Computed values

L12 HfIr3 / MS-B86bl / electronic density of states near the Fermi level (within about 0.2 eV): 0.660 states/eV per atom / mean Fermi speed: 5.124 10⁵ m/s
Nb3WCN2 (Imm2) / MS-B86bl / electronic density of states near the Fermi level (within about 0.2 eV): 0.350 states/eV per atom
SrCoSi (No. 129) / DFT-HSE06 / electronic density of states near the Fermi level (within about 0.2 eV): 0.405 states/eV per atom / arithmetic mean of the Voigt and Reuss shear moduli: 32.57 GPa / E_VRH: 77.56 GPa / c11: 151.6 GPa / c12: 15.37 GPa / c13: 17.38 GPa
CuAl4 (No. 166) / DFT-PBEsol / electronic density of states near the Fermi level (within about 0.2 eV): 0.373 states/eV per atom / arithmetic mean of the Voigt and Reuss shear moduli: 36.87 GPa / E_VRH: 97.89 GPa / c11: 140.5 GPa / c12: 66.63 GPa / c13: 68.45 GPa
PtGaAgZn (No. 99) / DFT-PBEsol / electronic density of states near the Fermi level (within about 0.2 eV): 0.328 states/eV per atom / c11: 173.7 GPa / c12: 69.31 GPa / c13: 101.3 GPa / c33: 128.9 GPa / c44: -9.10 GPa
LaCuGa2Al (No. 44), on the lattice of LaPtGa2Al / HISS+SOC / electronic density of states near the Fermi level (within about 0.2 eV): 0.228 states/eV per atom
SrIr2In2 (No. 139) / DFT-HSE06 / electronic density of states near the Fermi level (within about 0.2 eV): 0.354 states/eV per atom / arithmetic mean of the Voigt and Reuss shear moduli: 37.45 GPa / E_VRH: 100.7 GPa / c11: 160.5 GPa / c12: 55.74 GPa / c13: 92.07 GPa
Au2B (No. 194) / DFT-HSE06 / electronic density of states near the Fermi level (within about 0.2 eV): 0.235 states/eV per atom
PbGe (No. 25), on the lattice of SnGe / DFT (LDA) / electronic density of states near the Fermi level (within about 0.2 eV): 0.194 states/eV per atom
A15 Mo3Ir, at 7.5 GPa / DFT-PBEsol / electronic density of states near the Fermi level (within about 0.2 eV): 1.072 states/eV per atom
Mn2FePb (No. 123) / DFT-PBEsol (remark: doubtful) / electronic density of states near the Fermi level (within about 0.2 eV): 0.854 states/eV per atom
HfTiInN (No. 164) / mBEEF / electronic density of states near the Fermi level (within about 0.2 eV): 0.398 states/eV per atom
RhPtAl2 (Cmmm) / DFT-r2SCAN / electronic density of states near the Fermi level (within about 0.2 eV): 0.322 states/eV per atom / mean Fermi speed: 7.217 10⁵ m/s / ħω_p (directional average): 6.442 eV / (ρλ)_avg over directions: 11.06 10⁻¹⁶ Ω m² / ΔE (vs. I4/mmm phase): 13.67 meV/atom
Nb2Ti2CN2 (Imm2) / DFT-HSE06 / electronic density of states near the Fermi level (within about 0.2 eV): 0.347 states/eV per atom
ordered VSi0.75Ge0.25 (No. 146) / DFT-r2SCAN / electronic density of states near the Fermi level (within about 0.2 eV): 0.462 states/eV per atom
W3Ni2 (No. 12) / DFT-PBEsol / electronic density of states near the Fermi level (within about 0.2 eV): 0.508 states/eV per atom / arithmetic mean of the Voigt and Reuss shear moduli: 112.3 GPa / E_VRH: 298.4 GPa / Poisson's ratio (Voigt–Reuss–Hill average): 0.329 / v_L (polycrystal): 5.178 km/s / isotropic aggregate V_S: 2.615 km/s